Computed values

Mn1 Pd5 (No. 38), neutral vacant palladium site (site 1 of 3), 36-atom simulation cell
functional: GGA-PBEsol
near-Fermi-level density of states (DOS, window half-width ≈ 0.4 eV): 1.213 states/eV per atom
spin polarization around the Fermi energy: -0.86 %
cell spin magnetic moment: 0.167 μB
largest on-site spin moment: 3.957 μB